Computed values

We ran MS2 on GaAlCO (space group P3m1) (at 20 GPa) (remark: doubtful: the average over energy may be far from the value at the Fermi level itself, and can even change the other way) and found that its D(E) averaged from about 0.2 eV below to about 0.2 eV above EF is 0.071 states/eV per atom.

When monoclinic ZrTiWSi₆ (space group No. 3) (+1.5% (001) biaxial strain, out-of-plane dimension fixed) is calculated with r2SCAN, the D(E) averaged from about 0.2 eV below to about 0.2 eV above EF is 0.248 states/eV per atom, the E_strain is 8.906 meV atom⁻¹ and the average in-plane normal stress (+ tensile, − compressive) is 6.343 GPa.

When GdCoAgB2 (space group I-4m2) (at 4 GPa) is calculated with PBEsol, the D(E) averaged from about 0.2 eV below to about 0.2 eV above EF is 0.731 states/eV per atom, the spin polarization near the Fermi level is -7.33 % and the largest atomic spin magnetic moment is 6.815 Bohr magnetons.

When SiSn (space group Cm) is calculated with PBEsol (remark: doubtful), the D(E) averaged from about 0.2 eV below to about 0.2 eV above EF is 0.071 states/eV per atom.